Computed values

formula; space group; method; result
Sc4RhPd3; P4/mmm; r²SCAN; "main component Vzz of the EFG tensor at Rh -0.11 ×10²¹ V/m²; Rh quadrupolar asymmetry parameter ηQ 0.00"
C₆H₄PbS₂; P2₁/c; r2SCAN with spin–orbit coupling; "spin-orbit-induced spin splitting in the valence band 0.00 meV; valence-band spin-splitting constant 0.00 eV Å; conduction-band spin splitting 0.00 meV; conduction band spin splitting parameter αc 0.00 eV Å"
CsY(SeO3)Cl2; P21/c; r2SCAN+rVV10; energy separation between the two highest valence bands 0.00 eV
Hf-Cu-Zn compound HfCu₂Zn; P6₃/mmc; r²SCAN; "reflectance dip wavelength 650 nm; minimum reflectance of the dip 41 %"
barium hafnium fluoride Ba₂HfF₈; Cm; r²SCAN; "avg. Bader vol. (Ba) 23.1 Å3; avg. Bader vol. (Hf) 9.7 Å3; avg. Bader vol. (F) 14.2 Å3"
C₉H₆N₂S; P1̄; r2SCAN+rVV10; cell volume per atom 11 Å^3/atom
Hf-Zr-Ag compound HfZrAg₃; P4/nmm; r²SCAN; density of states at the Fermi energy 0.29 per eV per atom
Ba-Ca-Au compound Ba₃CaAu; Pm3̄m; r²SCAN; Fermi-level density of states g(EF) in the presence of SOC 0.74 per eV per atom
HoPS4; I41/acd; r²SCAN; "me* (∥ ab) 1.8 mₑ; c-axis electron effective mass 1.4 mₑ"
Cs2TiS3; Cmcm; r2SCAN+rVV10; ΔHf -1.7 eV atom⁻¹
zinc ruthenium tantalum oxide ZnRuTaO₆; P4₂nm; r²SCAN; "3d orbital population per Zn atom (occupied states) 9.9; centroid of the occupied Zn 3d PDOS (E_VBM = 0) -4.68 eV; 4d orbital population per Ru atom (occupied states) 5.5; centroid of the occupied Ru 4d PDOS (E_VBM = 0) -4.23 eV; 5d orbital population per Ta atom (occupied states) 2.3; centroid of the occupied Ta 5d PDOS (E_VBM = 0) -4.40 eV"
ordered Sn₀.₁₂₅Ge₀.₈₇₅; P4̄3m; r²SCAN; "real part of the dielectric constant at a wavelength of 633 nm 16; ε2 at 633 nm 15"